At the r²SCAN molecular dynamics level, the recoil ejection of SiCl from the surface of Si(111), with one Cl on each top Si atom (kick 25° from the outward normal at a random open azimuth to the group SiCl as a whole, which has 3 Si-Si bonds to the surface and whose Si lies 2.06 Å below the highest atom, 1.15 nm² cell at 0 K, one trajectory after a recoil of 9.819 eV) shows a greatest force pulling the SiCl back of 4.07 eV/Å, a rise of the SiCl at the greatest force of 1.00 Å, an angle of its flight from the normal (as the SiCl comes clear) of 54 degrees, a kinetic energy of its lateral motion (as the SiCl comes clear) of 1.07 eV, a kinetic energy of its rotation and vibration (as the SiCl comes clear) of 0.73 eV and a kinetic energy of the slab (as the SiCl comes clear) of 0.94 eV.